[HSE06] Cu4ScP2 (R-3m), (11-20) slab, 5.9 Å slab: N(E) within ~0.2 eV of EF = 0.325 states/eV per atom
[HSE06] La2Rh2In3 (C2/m), (100) surface, 4.7 Å film: N(E) within ~0.2 eV of EF = 0.546 states/eV per atom
[PBEsol+SOC] MgRuCoGe (F-43m): N(E) within ~0.2 eV of EF = 0.624 states/eV per atom
[HSE12s] Pd7Sc3 (C2/m), (100) slab, 7.0 Å slab (remark: doubtful): N(E) within ~0.2 eV of EF = 0.412 states/eV per atom
[LDA] HfTaSe (P4/nmm), sheet, 2 layers: N(E) within ~0.2 eV of EF = 0.616 states/eV per atom
[PBEsol] CuMoTi6 (I4/mmm), (100) slab, 8.6 Å slab: N(E) within ~0.2 eV of EF = 1.066 states/eV per atom
[PBEsol+SOC] Ni5Fe4Mn (P4/m): N(E) within ~0.2 eV of EF = 0.933 states/eV per atom, largest on-site spin moment = 2.584 μ_B, largest orbital moment magnitude on any atom = 0.049 μ_B
[r²SCAN] Au2Sn3 (P63/mmc), (0001) surface, 13.1 Å film (remark: doubtful): N(E) within ~0.2 eV of EF = 0.526 states/eV per atom
[r²SCAN] Au3Pd8 (C2/m), (001) slab, 9.7 Å slab: N(E) within ~0.2 eV of EF = 1.520 states/eV per atom
[WC] ordered InTe0.5Se0.5 (R-3m), (11-20) slab, 6.4 Å slab: N(E) within ~0.2 eV of EF = 0.469 states/eV per atom
[PBEsol] Zn3AuCa (Cmcm): N(E) within ~0.2 eV of EF = 0.425 states/eV per atom
[HSEsol] IrTiGe (P-6m2), (11-20) slab, 4.2 Å slab: N(E) within ~0.2 eV of EF = 0.696 states/eV per atom